First-principles data

crystal & space group & system & theory & remark & result \\
\hline
HfNSc3 & No. 166 & - & r²SCAN & the magnetic order is undecided & maximum on-site magnetic moment 0.50 μB; magnitude of the spin polarisation P at the Fermi energy 3 % \\
FH4KN2Zn & No. 15 & - & HSE & - & formation energy from the elements -0.76 eV per atom \\
Be3MgSe3Te & No. 31 & carriers: holes & HSE06 with spin-orbit coupling where it matters, averaged at 300 K, over all directions & - & direction-averaged hole mass from HSE06 0.82 m0 \\
BaCdMgTe3(011) & No. 63 & - & r²SCAN & - & surface energy per unit area 0.31 J/m^2 \\
S4Sb3Ti2 & No. 2 & - & r2SCAN+D4 & - & compression modulus 31 GPa \\
Pd6AsS & C2 & (101) surface & r²SCAN & on (101), next to Pd & H2 dissociation barrier relative to the adsorbed molecule at the r2SCAN level 0.27 eV; r²SCAN barrier height Eb for dissociative chemisorption of gaseous H2 0.08 eV; r2SCAN energy of H2 fragments coadsorbed on neighboring sites -0.32 eV; r2SCAN transition-state energy for H2 dissociation 0.08 eV \\
BaO6PaTa & No. 149 & - & r2SCAN, of the electrons alone, at long wavelengths & - & double refraction 0.302; index of refraction (n) 1.940 \\
Ca3MgCdO5 & P1 & - & HSE & - & calculated electronic band gap 4.29 eV \\
monoclinic LaTaO4 & P21/c & - & HSE & - & calculated minimum vertical gap between the valence and conduction bands 5.24 eV; volumetric mass density 7.79 g/cm3; formation energy with respect to competing phases -54 meV per atom \\
BiO3Y & No. 148 & - & r²SCAN & - & average volume per atom 17.3 Å³ per atom \\
chalcopyrite As2BeSn & No. 122 & interstitial H (H_i) & the study of a defect (r2SCAN+rVV10, against HSE06's band edges) & - & mid-gap defect formation energy in the most favourable chemical-potential limit 2.04 eV \\
InPb7Te8 & No. 225 & - & r2SCAN+rVV10 & - & average volume per atom 33.6 Å³ per atom \\
AgAl2CuS4 & No. 82 & interstitial H (H_i) & r2SCAN, against HSE06's band edges & - & donor depth below Ec 1.46 eV; acceptor ionisation energy (EA − EV) 1.57 eV; depth of the defect's deepest level from the nearer band edge 1.46 eV; defect formation energy of interstitial hydrogen in the +1 charge state for EF at the top of the valence band 0.48 eV \\
F4O20SbSr8Ta3Zn4 & No. 1 & - & HSE & - & calculated minimum vertical gap between the valence and conduction bands 5.36 eV \\
Mg2ZnO3 & I4/mmm & (001) surface & r²SCAN & - & surface energy per unit area 1.00 J/m^2 \\
Ir2Se3Te3 & No. 43 & - & r2SCAN+rVV10 & - & formation energy from the elements -0.31 eV per atom \\
Ag3Bi4O12 & No. 204 & - & r²SCAN & - & formation energy from the elements -0.71 eV per atom \\
HoInNi4 & No. 186 & - & r²SCAN & - & modulus of rigidity 60 GPa; Young's modulus (Y) 159 GPa \\
HfSc5Se8 & No. 71 & - & r²SCAN & - & average volume per atom 22.6 Å³ per atom \\
Hg3S2Se4Zn3(106) & No. 122 & - & r²SCAN & - & surface energy per unit area 0.31 J/m^2 \\
AlBeGaO4 & No. 62 & neutral vacant O site (VO) & r²SCAN & - & net magnetic moment of the vacancy supercell relative to the pristine supercell 0.00 μB \\
Cd16Ga15N16O16Sb & No. 1 & - & HSE & - & volumetric mass density 6.55 g/cm3; formation energy with respect to competing phases 152 meV per atom \\
Na6Ag4Mg5Si5O20 & Pc & - & r2SCAN+rVV10 & - & average volume per atom 12.6 Å³ per atom \\
CoGa2Li(331) & No. 225 & - & r2SCAN+rVV10 & - & surface energy per unit area 1.32 J/m^2 \\
B16MgN16 & No. 160 & - & r²SCAN & - & calculated minimum vertical gap between the valence and conduction bands 3.27 eV \\
Ga4GeSiTe4 & No. 156 & - & r2SCAN+rVV10 & - & calculated electronic band gap 0.57 eV \\
LiCo34BO36 & Pm & - & r2SCAN+U & the magnetic order is undecided & magnetic moment 0.08 μ_B/atom \\
Zr3N & P6322 & - & LDA & - & average volume per atom 17.4 Å³ per atom \\
Ga6MoO12 & No. 12 & - & a learned potential, on a structure that the potential relaxed and DFT didn't & - & MLIP-relaxed volume (no DFT relaxation) 10.83 Å³ per atom; energy of formation ΔEf from a machine-learned interatomic potential at the geometry optimized with that potential rather than DFT -2.144 eV per atom; energy relative to competing phases from a machine-learning potential, on a geometry optimized with the potential but not with DFT 64 meV per atom \\
Al2AsP & I-42d & - & HSE06+D3 & - & calculated electronic band gap 2.09 eV \\
B4Mg2Mo & No. 166 & - & LDA & - & formation energy from the elements -0.24 eV per atom \\
Hf8N & No. 164 & - & r²SCAN & - & volumetric mass density 13.13 g/cm3; formation energy with respect to competing phases -2 meV per atom; atomization energy per atom 6.66 eV per atom; DOS at the Fermi level 0.54 per eV per atom \\